orthorhombic intermetallic Pt₈GaAl₂ [Immm, No. 71]
functional: r²SCAN
unscreened plasma frequency: 4.36 eV
rms band velocity at the Fermi level: 5.25 ×10⁵ m/s
bulk resistivity × electron mean free path: 14.7 ×10⁻¹⁶ Ω m²
lowest free-carrier plasma energy: 3.97 eV
maximum Drude plasma frequency: 5.01 eV
resistivity scaling figure of merit ρλ for the best axis: 11.9 ×10⁻¹⁶ Ω m²

tetragonal intermetallic Ti₅VZn₂ [I4/mmm, No. 139]
functional: r²SCAN
unscreened plasma frequency: 3.73 eV
rms band velocity at the Fermi level: 3.39 ×10⁵ m/s
bulk resistivity × electron mean free path: 12.9 ×10⁻¹⁶ Ω m²
lowest free-carrier plasma energy: 2.64 eV
maximum Drude plasma frequency: 4.17 eV
resistivity scaling figure of merit ρλ for the best axis: 10.5 ×10⁻¹⁶ Ω m²

orthorhombic ordered Au₇Sn₀.₅Ge₀.₅ [Amm2, No. 38]
functional: r²SCAN
unscreened plasma frequency: 5.93 eV
rms band velocity at the Fermi level: 9.10 ×10⁵ m/s
bulk resistivity × electron mean free path: 13.5 ×10⁻¹⁶ Ω m²
lowest free-carrier plasma energy: 5.82 eV
maximum Drude plasma frequency: 5.99 eV
resistivity scaling figure of merit ρλ for the best axis: 12.7 ×10⁻¹⁶ Ω m²

orthorhombic scandium rhodium boride ScRhB₄ [Cmmm, No. 65]
functional: r²SCAN
unscreened plasma frequency: 3.86 eV
rms band velocity at the Fermi level: 5.41 ×10⁵ m/s
bulk resistivity × electron mean free path: 18.6 ×10⁻¹⁶ Ω m²
lowest free-carrier plasma energy: 3.34 eV
maximum Drude plasma frequency: 4.58 eV
resistivity scaling figure of merit ρλ for the best axis: 13.9 ×10⁻¹⁶ Ω m²

cubic intermetallic HfFe₄Zn [F4̄3m, No. 216]
functional: r²SCAN
unscreened plasma frequency: 3.66 eV
rms band velocity at the Fermi level: 2.18 ×10⁵ m/s
bulk resistivity × electron mean free path: 11.1 ×10⁻¹⁶ Ω m²
spin polarization of the current: 46 %

MnCoRh2 [P4/mmm]
functional: r²SCAN
unscreened plasma frequency: 5.47 eV
rms band velocity at the Fermi level: 4.96 ×10⁵ m/s
bulk resistivity × electron mean free path: 9.54 ×10⁻¹⁶ Ω m²
lowest free-carrier plasma energy: 5.29 eV
maximum Drude plasma frequency: 5.80 eV
resistivity scaling figure of merit ρλ for the best axis: 8.12 ×10⁻¹⁶ Ω m²

monoclinic intermetallic Ca₃Ag₃Ga [C2/m, No. 12]
functional: r²SCAN
unscreened plasma frequency: 3.33 eV
rms band velocity at the Fermi level: 4.14 ×10⁵ m/s
bulk resistivity × electron mean free path: 20.2 ×10⁻¹⁶ Ω m²
lowest free-carrier plasma energy: 2.25 eV
maximum Drude plasma frequency: 4.04 eV
resistivity scaling figure of merit ρλ for the best axis: 14.1 ×10⁻¹⁶ Ω m²

MoPt2-type Pt₂W
functional: r²SCAN
unscreened plasma frequency: 6.05 eV
rms band velocity at the Fermi level: 6.15 ×10⁵ m/s
bulk resistivity × electron mean free path: 8.92 ×10⁻¹⁶ Ω m²
lowest free-carrier plasma energy: 3.94 eV
maximum Drude plasma frequency: 8.25 eV
resistivity scaling figure of merit ρλ for the best axis: 5.12 ×10⁻¹⁶ Ω m²

CoIr5 [Amm2]
functional: r²SCAN
unscreened plasma frequency: 5.12 eV
rms band velocity at the Fermi level: 3.69 ×10⁵ m/s
bulk resistivity × electron mean free path: 8.06 ×10⁻¹⁶ Ω m²
lowest free-carrier plasma energy: 3.66 eV
maximum Drude plasma frequency: 6.60 eV
resistivity scaling figure of merit ρλ for the best axis: 5.37 ×10⁻¹⁶ Ω m²

monoclinic ordered RhSn₀.₅Ge₀.₅ [P2₁/c, No. 14]
functional: r²SCAN
unscreened plasma frequency: 3.82 eV
rms band velocity at the Fermi level: 4.58 ×10⁵ m/s
bulk resistivity × electron mean free path: 16.9 ×10⁻¹⁶ Ω m²
lowest free-carrier plasma energy: 2.51 eV
maximum Drude plasma frequency: 5.07 eV
resistivity scaling figure of merit ρλ for the best axis: 10.4 ×10⁻¹⁶ Ω m²

monoclinic intermetallic La₃Cu₄Al₂ [C2/m, No. 12]
functional: r²SCAN
unscreened plasma frequency: 3.19 eV
rms band velocity at the Fermi level: 3.31 ×10⁵ m/s
bulk resistivity × electron mean free path: 17.2 ×10⁻¹⁶ Ω m²
lowest free-carrier plasma energy: 2.77 eV
maximum Drude plasma frequency: 3.49 eV
resistivity scaling figure of merit ρλ for the best axis: 15.4 ×10⁻¹⁶ Ω m²

Ni9Zn2Al [P4/mmm]
functional: r²SCAN
unscreened plasma frequency: 4.67 eV
rms band velocity at the Fermi level: 3.71 ×10⁵ m/s
bulk resistivity × electron mean free path: 10.3 ×10⁻¹⁶ Ω m²
lowest free-carrier plasma energy: 4.32 eV
maximum Drude plasma frequency: 4.83 eV
resistivity scaling figure of merit ρλ for the best axis: 9.56 ×10⁻¹⁶ Ω m²

orthorhombic intermetallic Mg₉Pd₁₁Ga₄ [Cmmm, No. 65]
functional: r²SCAN
unscreened plasma frequency: 4.70 eV
rms band velocity at the Fermi level: 6.64 ×10⁵ m/s
bulk resistivity × electron mean free path: 17.0 ×10⁻¹⁶ Ω m²
lowest free-carrier plasma energy: 4.45 eV
maximum Drude plasma frequency: 4.83 eV
resistivity scaling figure of merit ρλ for the best axis: 15.9 ×10⁻¹⁶ Ω m²

monoclinic rubidium cerium plutonium sulfide Rb₂Ce₂PuS₆ [C2/m, No. 12]
functional: r2SCAN+rVV10
unscreened plasma frequency: 0.20 eV
rms band velocity at the Fermi level: 0.17 ×10⁵ m/s
bulk resistivity × electron mean free path: 241 ×10⁻¹⁶ Ω m²
lowest free-carrier plasma energy: 0.02 eV
maximum Drude plasma frequency: 0.32 eV
resistivity scaling figure of merit ρλ for the best axis: 108 ×10⁻¹⁶ Ω m²

La3Mg3Pd2In [P-62m]
functional: r²SCAN
unscreened plasma frequency: 3.20 eV
rms band velocity at the Fermi level: 4.14 ×10⁵ m/s
bulk resistivity × electron mean free path: 21.1 ×10⁻¹⁶ Ω m²
lowest free-carrier plasma energy: 2.34 eV
maximum Drude plasma frequency: 4.44 eV
resistivity scaling figure of merit ρλ for the best axis: 11.3 ×10⁻¹⁶ Ω m²

monoclinic intermetallic Sc₂Ir₂Ga₃Al [Cm, No. 8]
functional: r²SCAN
unscreened plasma frequency: 4.46 eV
rms band velocity at the Fermi level: 4.81 ×10⁵ m/s
bulk resistivity × electron mean free path: 12.7 ×10⁻¹⁶ Ω m²
lowest free-carrier plasma energy: 4.05 eV
maximum Drude plasma frequency: 5.05 eV
resistivity scaling figure of merit ρλ for the best axis: 10.4 ×10⁻¹⁶ Ω m²

MnNi15Ge4 [P4/mmm]
functional: r²SCAN
unscreened plasma frequency: 2.04 eV
rms band velocity at the Fermi level: 1.78 ×10⁵ m/s
bulk resistivity × electron mean free path: 26.1 ×10⁻¹⁶ Ω m²
lowest free-carrier plasma energy: 1.56 eV
maximum Drude plasma frequency: 2.24 eV
resistivity scaling figure of merit ρλ for the best axis: 21.7 ×10⁻¹⁶ Ω m²

LaSc2Zr [P4/mmm]
functional: r²SCAN
unscreened plasma frequency: 3.32 eV
rms band velocity at the Fermi level: 2.84 ×10⁵ m/s
bulk resistivity × electron mean free path: 14.6 ×10⁻¹⁶ Ω m²
lowest free-carrier plasma energy: 1.75 eV
maximum Drude plasma frequency: 3.87 eV
resistivity scaling figure of merit ρλ for the best axis: 10.9 ×10⁻¹⁶ Ω m²

orthorhombic intermetallic Co₅Ni₆Rh [Cmmm, No. 65]
functional: r²SCAN
unscreened plasma frequency: 6.28 eV
rms band velocity at the Fermi level: 4.97 ×10⁵ m/s
bulk resistivity × electron mean free path: 7.66 ×10⁻¹⁶ Ω m²
lowest free-carrier plasma energy: 6.10 eV
maximum Drude plasma frequency: 6.41 eV
resistivity scaling figure of merit ρλ for the best axis: 7.41 ×10⁻¹⁶ Ω m²

monoclinic intermetallic Ti₂Ni₉Ir [C2/m, No. 12]
functional: r²SCAN
unscreened plasma frequency: 2.87 eV
rms band velocity at the Fermi level: 2.05 ×10⁵ m/s
bulk resistivity × electron mean free path: 14.2 ×10⁻¹⁶ Ω m²
lowest free-carrier plasma energy: 2.43 eV
maximum Drude plasma frequency: 3.32 eV
resistivity scaling figure of merit ρλ for the best axis: 11.2 ×10⁻¹⁶ Ω m²

rhombohedral intermetallic YZr₃Co₈ [R3m, No. 160]
functional: r²SCAN
unscreened plasma frequency: 2.66 eV
rms band velocity at the Fermi level: 2.65 ×10⁵ m/s
bulk resistivity × electron mean free path: 21.0 ×10⁻¹⁶ Ω m²
lowest free-carrier plasma energy: 2.50 eV
maximum Drude plasma frequency: 2.74 eV
resistivity scaling figure of merit ρλ for the best axis: 20.0 ×10⁻¹⁶ Ω m²

rhombohedral intermetallic La₂Rh₇ [R3̄m, No. 166]
functional: r²SCAN
unscreened plasma frequency: 3.38 eV
rms band velocity at the Fermi level: 2.95 ×10⁵ m/s
bulk resistivity × electron mean free path: 13.8 ×10⁻¹⁶ Ω m²
lowest free-carrier plasma energy: 2.33 eV
maximum Drude plasma frequency: 3.80 eV
resistivity scaling figure of merit ρλ for the best axis: 11.4 ×10⁻¹⁶ Ω m²

Ca5ScZn6 [Cmmm]
functional: r²SCAN
unscreened plasma frequency: 4.40 eV
rms band velocity at the Fermi level: 5.41 ×10⁵ m/s
bulk resistivity × electron mean free path: 14.7 ×10⁻¹⁶ Ω m²
lowest free-carrier plasma energy: 4.04 eV
maximum Drude plasma frequency: 4.56 eV
resistivity scaling figure of merit ρλ for the best axis: 13.5 ×10⁻¹⁶ Ω m²

rhombohedral Ag₆SiF₁₂ [R3̄, No. 148]
functional: r²SCAN
unscreened plasma frequency: 0.59 eV
rms band velocity at the Fermi level: 0.70 ×10⁵ m/s
bulk resistivity × electron mean free path: 106 ×10⁻¹⁶ Ω m²
lowest free-carrier plasma energy: 0.30 eV
maximum Drude plasma frequency: 0.69 eV
resistivity scaling figure of merit ρλ for the best axis: 78.2 ×10⁻¹⁶ Ω m²